{"compound": "CuRbCl₂F", "space_group": "I4/mcm, tetragonal", "method": "r²SCAN+U", "magnetization M [Bohr magnetons per atom]": 0.00}
{"compound": "Zr2CoSb", "space_group": "P21/m", "method": "r²SCAN", "magnetization M [Bohr magnetons per atom]": 0.00}